Task: estimate the HSE06 (VASP, free layers: 2, layers: 4) result for oxygen on a monolayer of Ru on Rh(111) at +0.7% strain.
Answer: O adsorption energy from 1/2 to 1 ML -1.93 eV

Task: estimate the HSE06 (VASP, free layers: 2, layers: 4) result for atomic oxygen on the Co monolayer supported on Ir(111) at a strain of -4.8%.
Answer: O adsorption energy from 1/2 to 1 ML -0.92 eV

Q: What does HSE06 (our DFT code, free layers: 4, k points: 12, layers: 7) give for O/Pt(111) at +7% strain?
A: The O adsorption energy from 1/2 to 1 ML is -0.15 eV.

Q: What does BEEF-vdW (Quantum ESPRESSO, free layers: 2, k points: 12, layers: 4) give for oxygen on a monolayer of Ru on Ir on Rh(111) at +2% strain?
A: The O adsorption energy from 1/2 to 1 ML is -1.75 eV.

Task: estimate the HSE06 (VASP, free layers: 2, k points: 12, layers: 4, spin orbit: False) result for atomic oxygen on the Al monolayer supported on W(110) at a strain of -3.2%.
Answer: O adsorption energy from 1/2 to 1 ML -4.63 eV

Q: What does r²SCAN (our DFT code, four layers) give for oxygen on a monolayer of Pd on Pt on Pd(111)?
A: The O adsorption energy from 1/2 to 1 ML is 0.57 eV.

Q: What does the mean of r²SCAN and BEEF-vdW give for an O adlayer on a monolayer Mo film atop Rh on the Ru(0001) substrate (remark: a layer is far from its own lattice)?
A: The O adsorption energy from 1/2 to 1 ML is -3.58 eV and the energy of swapping the top two layers under oxygen is 0.68 eV/atom.

Task: estimate the the mean of r²SCAN and BEEF-vdW result for oxygen on a monolayer of Cr on V on Cr(110) at +3% strain.
Answer: O adsorption energy from 1/2 to 1 ML -2.92 eV and energy of swapping the top two layers under oxygen -0.27 eV/atom